Simulation summary

DFT-r2SCAN gives CaCuP (space group P6_3/mmc) (remark: doubtful: the average over energy may be far from the value at the Fermi level itself, and can even change the other way) an average DOS within approximately ±0.4 eV of the Fermi level of 0.168 states/eV per atom.